Task: estimate the PBEsol on HSE06 geometries result for Li on C's site in C (Fd-3m) (charge +1, spin 1, about C3v symmetry, nucleus: C with 4 C at 1.52 to 1.56 Å and 1 Li at 2.06 Å, 1.52 Å from the atom with the most spin, mean of 3 alike) (remark: may be spin-contaminated).
Answer: ¹³C Fermi contact term a -4.01 MHz, anisotropic ¹³C HFC A_aniso (A∥ = A_iso + 2A_aniso) 1.26 MHz and net spin within the atom's Voronoi cell 0.012 electrons

Task: estimate the PBEsol on HSE06 geometries result for a Fe-on-Si substitution (FeSi) in 3C-silicon carbide (3C polytype, charge -1, spin 5/2, about Td symmetry, nucleus: C with 4 Si at 1.87 to 1.89 Å, 4.77 Å from the atom with the most spin, mean of 12 alike).
Answer: ¹³C Fermi contact term a 3.22 MHz, anisotropic ¹³C HFC A_aniso (A∥ = A_iso + 2A_aniso) 0.49 MHz and net spin within the atom's Voronoi cell 0.019 electrons